DFT results

The (152) facet of V$_5$C$_2$ (C2/m) was studied in r2SCAN, where its work function φ equals 3.5 eV.

Within r2SCAN+rVV10, the (112) surface of TaW7 (P4/mmm) is found to have a work function φ of 4.9 eV.